Computed values

## Ti3Mn8Al (P3m1)
r²SCAN+SOC results
average DOS within approximately ±0.4 eV of the Fermi level: 1.054 states/eV per atom

## rhombohedral Ta<sub>3</sub>Ru<sub>4</sub>Al (R-3m, #166), manganese substitutional on tantalum (MnTa) (8-fold site), 1-in-12 replacement
r²SCAN+rVV10 results
average DOS within approximately ±0.4 eV of the Fermi level: 0.602 states/eV per atom
largest atomic spin magnetic moment: 4.051 Bohr magnetons

## orthorhombic TiTa<sub>2</sub>B<sub>4</sub> (Immm, #71), niobium substitutional on tantalum (NbTa), 1-in-10 replacement
SOGGA results
average DOS within approximately ±0.4 eV of the Fermi level: 0.194 states/eV per atom

## HfAgGe2 (P4/nmm)
r²SCAN+SOC results
average DOS within approximately ±0.4 eV of the Fermi level: 0.381 states/eV per atom